A Ga atom (bonded to 4 O; 3.68 Å from the defect) at an O vacancy holding one H (charge +1; as H on metal; the missing O was bonded to 1 Ga and 3 Zn; nearest metals Ga at 1.8 Å, Zn at 2.1 Å, Zn at 2.3 Å, Zn at 2.8 Å and Zn at 2.9 Å) in amorphous InGaZnO4 (cooled at 270 K/ps) was studied in LAK on r²SCAN geometries (remark: such values missed their lab check; a learned potential made the glass), where its ⁷¹Ga NMR quadrupolar coupling parameter C_Q equals -13.9 MHz.